With hybrid DFT (HSE06), we obtain for a neutral La vacancy in LaSc2Ga2 [I4/mmm] (25-atom cell) an electronic density of states near the Fermi level (within about 0.4 eV) of 0.696 states/eV per atom. Calculations on Se substituting for S (site 2 of 3) in Ag2GeSbS4 [Pmn21] (1 in 16) with HISS (remark: doubtful: the cells may differ in a second way, such as a distortion that only some of them made, so their differences needn't come from the stated change) yield an electronic density of states near the Fermi level (within about 0.4 eV) of 0.098 states/eV per atom. With DFT (PBEsol), we obtain for Hf substituting for Ta in TaPt6Ga [P4/mmm] (1 in 4) an electronic density of states near the Fermi level (within about 0.4 eV) of 0.323 states/eV per atom. Calculations on Na substituting for Zr in ZrAgZn2 [P4/mmm] (1 in 8) with hybrid DFT (HSE06) (remark: doubtful: the average over energy may be far from the value at the Fermi level itself, and can even change the other way) yield an electronic density of states near the Fermi level (within about 0.4 eV) of 0.406 states/eV per atom.